DFT results

* gas-phase reaction Sn(NH2)(NMe2)3 → Sn(NH2)(NMe2)2 + NMe2: r2SCAN-D4//PBE0-D3(BJ) (remark: not checked against measurements) bond dissociation enthalpy at 298 K 186.2 kJ mol⁻¹
* the gas-phase reaction Al(NHtBu)3 → Al(NHtBu)2 + NHtBu: r2SCAN-D4//PBE0-D3(BJ) (remark: not checked against measurements) bond dissociation enthalpy at 298 K 381.5 kJ mol⁻¹
* gas-phase reaction WBr5 → WBr4 + Br: CCSD(T)//PBE0-D3(BJ) (remark: spin-orbit coupling is treated only roughly) bond dissociation enthalpy at 298 K 193.2 kJ mol⁻¹
* gas-phase reaction Y(dmap)3 → Y(dmap)2 + dmap, dmap: 1-dimethylamino-2-propoxo: r2SCAN-D4//PBE0-D3(BJ) (remark: not checked against measurements; the functionals disagree widely) bond dissociation enthalpy at 298 K 489.4 kJ mol⁻¹
* the gas-phase reaction IrF3 → IrF2 + F: r2SCAN-D4//PBE0-D3(BJ) (remark: not checked against measurements) bond dissociation enthalpy at 298 K 325.5 kJ mol⁻¹
* gas-phase reaction AsH2(CF3) → AsH2 + CF3: r2SCAN-D4//PBE0-D3(BJ) bond dissociation enthalpy at 298 K 246.8 kJ mol⁻¹
* the gas-phase reaction InMe3(NCMe) → InMe3 + MeCN, NCMe: acetonitrile: ωB97M-V//PBE0-D3(BJ) (remark: this method missed its lab check) bond dissociation enthalpy at 298 K 41.9 kJ mol⁻¹, G(products) − G(reactants) at 298 K and 1 bar 4 kJ mol⁻¹, G(products) − G(reactants) at 500 K and 1 bar -25 kJ mol⁻¹, G(products) − G(reactants) at 700 K and 1 bar -54 kJ mol⁻¹
* gas-phase reaction Ir(iPr-fmd)3 → Ir(iPr-fmd)2 + iPr-fmd, iPr-fmd: N,N'-diisopropylformamidinato: PBE0-D3(BJ) (remark: not checked against measurements) bond dissociation enthalpy at 298 K 277.5 kJ mol⁻¹, ΔrS(298 K, 1 bar) 257 J/(mol K)
* gas-phase reaction TiF4(PH3) → TiF4 + PH3: PBE0-D3(BJ) (remark: not checked against measurements) bond dissociation enthalpy at 298 K 21.0 kJ mol⁻¹, ΔrS(298 K, 1 bar) 121 J/(mol K)
* gas-phase reaction GaMe2(O2CH) → GaMe2 + O2CH: r2SCAN-D4//PBE0-D3(BJ) (remark: not checked against measurements) bond dissociation enthalpy at 298 K 453.2 kJ mol⁻¹
* gas-phase reaction Fe(thd)3 → Fe(thd)2 + thd, thd: 2,2,6,6-tetramethyl-3,5-heptanedionato: r2SCAN-D4//PBE0-D3(BJ) (remark: not checked against measurements; a ground state's spin is unsure) bond dissociation enthalpy at 298 K 265.2 kJ mol⁻¹
* gas-phase reaction TaMeCl4 → TaCl4 + Me: ωB97M(2)//PBE0-D3(BJ) bond dissociation enthalpy at 298 K 232.6 kJ mol⁻¹
* gas-phase reaction ZrI(OMe)3 → ZrI(OMe)2 + OMe: PBE0-D3(BJ) (remark: not checked against measurements) bond dissociation enthalpy at 298 K 455.1 kJ mol⁻¹, ΔrS(298 K, 1 bar) 174 J/(mol K)
* gas-phase reaction GaH2I → GaH2 + I: ωB97M(2)//PBE0-D3(BJ) (remark: not checked against measurements) bond dissociation enthalpy at 298 K 321.2 kJ mol⁻¹
* gas-phase reaction Ti(nPr)(NMe2)3 → Ti(NMe2)3 + nPr: ωB97M-V//PBE0-D3(BJ) bond dissociation enthalpy at 298 K 247.7 kJ mol⁻¹, G(products) − G(reactants) at 298 K and 1 bar 189 kJ mol⁻¹, G(products) − G(reactants) at 500 K and 1 bar 148 kJ mol⁻¹, G(products) − G(reactants) at 700 K and 1 bar 108 kJ mol⁻¹
* gas-phase reaction PbBr3 → PbBr2 + Br: CCSD(T)//PBE0-D3(BJ) bond dissociation enthalpy at 298 K 69.6 kJ mol⁻¹
* gas-phase reaction ZnCl(NSi2H6) → ZnCl + NSi2H6, NSi2H6: disilylamido: PBE0-D3(BJ) (remark: not checked against measurements) bond dissociation enthalpy at 298 K 360.7 kJ mol⁻¹, ΔrS(298 K, 1 bar) 172 J/(mol K)
* gas-phase reaction Ti(NHtBu)4 → Ti(NHtBu)3 + NHtBu: ωB97M(2)//PBE0-D3(BJ) (remark: not checked against measurements) bond dissociation enthalpy at 298 K 347.7 kJ mol⁻¹
* gas-phase reaction Al(SiMe3)3 → Al(SiMe3)2 + SiMe3: CCSD(T)//PBE0-D3(BJ) (remark: not checked against measurements) bond dissociation enthalpy at 298 K 278.1 kJ mol⁻¹
* gas-phase reaction Te(CF3)2 → Te(CF3) + CF3: PBE0-D3(BJ) (remark: spin-orbit coupling is treated only roughly) bond dissociation enthalpy at 298 K 200.4 kJ mol⁻¹, ΔrS(298 K, 1 bar) 178 J/(mol K)
* the gas-phase reaction In(iPr)3 → In(iPr)2 + iPr: ωB97M(2)//PBE0-D3(BJ) (remark: not checked against measurements) bond dissociation enthalpy at 298 K 223.6 kJ mol⁻¹
* gas-phase reaction Zr(OMe)4(C2H4) → Zr(OMe)4 + C2H4: PBE0-D3(BJ) (remark: not checked against measurements; a ligand is only loosely held) bond dissociation enthalpy at 298 K 11.6 kJ mol⁻¹, ΔrS(298 K, 1 bar) 106 J/(mol K)
* gas-phase reaction Ta(NtBu)(NEt2)3 → Ta(NtBu)(NEt2)2 + NEt2: ωB97M-V//PBE0-D3(BJ) (remark: not checked against measurements) bond dissociation enthalpy at 298 K 377.8 kJ mol⁻¹, G(products) − G(reactants) at 298 K and 1 bar 315 kJ mol⁻¹, G(products) − G(reactants) at 500 K and 1 bar 270 kJ mol⁻¹, G(products) − G(reactants) at 700 K and 1 bar 225 kJ mol⁻¹
* gas-phase reaction S(NH2)2 → S(NH2) + NH2: ωB97M(2)//PBE0-D3(BJ) (remark: not checked against measurements) bond dissociation enthalpy at 298 K 256.3 kJ mol⁻¹
* the gas-phase reaction SiF(NMe2)3 → Si(NMe2)3 + F: ωB97M-V//PBE0-D3(BJ) bond dissociation enthalpy at 298 K 686.5 kJ mol⁻¹, G(products) − G(reactants) at 298 K and 1 bar 641 kJ mol⁻¹, G(products) − G(reactants) at 500 K and 1 bar 610 kJ mol⁻¹, G(products) − G(reactants) at 700 K and 1 bar 579 kJ mol⁻¹
* gas-phase reaction IrCp(CO)(NCMe) → IrCp(NCMe) + CO, NCMe: acetonitrile: r2SCAN-D4//PBE0-D3(BJ) (remark: not checked against measurements) bond dissociation enthalpy at 298 K 285.3 kJ mol⁻¹
* gas-phase reaction Mn(acac)2 → Mn(acac) + acac, acac: acetylacetonato: ωB97M(2)//PBE0-D3(BJ) (remark: not checked against measurements) bond dissociation enthalpy at 298 K 438.3 kJ mol⁻¹
* the gas-phase reaction LaCl3(PH3) → LaCl3 + PH3: CCSD(T)//PBE0-D3(BJ) (remark: not checked against measurements) bond dissociation enthalpy at 298 K 65.9 kJ mol⁻¹
* gas-phase reaction ZnCpCl → ZnCl + Cp: r2SCAN-D4//PBE0-D3(BJ) (remark: not checked against measurements) bond dissociation enthalpy at 298 K 266.8 kJ mol⁻¹
* gas-phase reaction GeF4 → GeF3 + F: ωB97M(2)//PBE0-D3(BJ) bond dissociation enthalpy at 298 K 516.2 kJ mol⁻¹
* gas-phase reaction Mo(iPr)Cl5 → MoCl5 + iPr: ωB97M(2)//PBE0-D3(BJ) bond dissociation enthalpy at 298 K 81.2 kJ mol⁻¹
* gas-phase reaction InH2Ph → InH2 + Ph: CCSD(T)//PBE0-D3(BJ) (remark: not checked against measurements) bond dissociation enthalpy at 298 K 316.2 kJ mol⁻¹